Within MACE-MPA-0 (machine-learned potential), Ba4Sc4AsP3 [I4mm] is found to have a bulk modulus B_0 of 35 GPa.

Within MACE-MPA-0 (machine-learned potential), InGaBAlP4 [Pm] is found to have a lowest optical phonon frequency at Γ (imaginary shown as negative) of 67.62 1/cm.

Within optB88-vdW, GeIBr2 [C2/m] (at 4 GPa) is found to have a lowest optical phonon frequency at Γ (imaginary shown as negative) of 33.87 1/cm.

Within SG4, TiPtCu4 [F-43m] is found to have a mean atomic volume of 13 A^3/atom.

RhCuTe4 [P2/m] (-0.8% uniaxial strain along [100]) was studied in DFT (r2SCAN) (remark: without LO-TO splitting), where its highest phonon wavenumber at q = 0 (without LO–TO splitting) equals 223 1/cm.

Na2Ge2O5 [C2/m] was studied in r2SCAN+D3(BJ)-ATM (remark: doubtful: it includes the strain energy of another functional's geometry), where its enthalpy of formation equals -1.8 eV atom⁻¹.

SrCdSbH [P3m1] was studied in MACE-MPA-0 (machine-learned potential) (remark: without LO-TO splitting), where its highest phonon wavenumber at q = 0 (without LO–TO splitting) equals 1095 1/cm.

Within hybrid DFT (HSE06), Cs2SrSn2Se2S2 [C2/m] is found to have a ρ_calc of 4.353 g/cm³, an avg. NN distance r_NN of 2.879 Å, a unit-cell parameter a of 18.69 Å, a lattice constant b of 4.165 Å, a c lattice constant of 8.777 Å and an angle β between the conventional lattice vectors a and c of 114.8 deg.

LaCu2Sn3 [P6/mmm] (on the lattice of LaCu2Ga3) was studied in DFT-LDA, where its lowest optical phonon frequency at Γ (imaginary shown as negative) equals -77.15 1/cm.

Pb3ZnSTe2Se [Pm] (+1.2% uniaxial strain along [001]) was studied in hybrid DFT (HSE06), where its calculated lowest direct band-gap energy E_dir equals 1.268 eV, its strain-induced change in total energy equals 0.364 meV/atom and its uniaxial stress (tension positive) equals 0.305 GPa.

Ga2NAs [P3m1] (+0.5% biaxial strain in the (11-20) plane) was studied in DFT (r2SCAN), where its mean atomic volume equals 17 A^3/atom.

Within SevenNet-0 (machine-learned potential), LaScGa4 [P6/mmm] is found to have a lowest optical phonon frequency at Γ (imaginary shown as negative) of 21.62 1/cm.

CsTiO6Br [P312] was studied in DFT-LDA (remark: doubtful), where its hole eff. mass (directional harmonic avg.) equals 3.058 mₑ.

Within DFT (r2SCAN), V6AlSn [Pm-3] is found to have a unit-cell parameter a of 4.861 Å, a ρ_calc of 6.525 g/cm³ and an avg. NN distance r_NN of 2.400 Å.

CaMgSi2Ge [Pm] was studied in DFT (PBEsol), where its maximum zone-centre phonon frequency ω_max of the modelled cell equals 394.7 1/cm and its alloy formation enthalpy from the Pmn21 parent compounds CaMgSi3 and CaMgGe3 equals 12.20 meV/atom.

Within DFT-LDA, Li2LaLuTe4 [P2/m] is found to have a hole eff. mass (directional harmonic avg.) of 0.526 mₑ.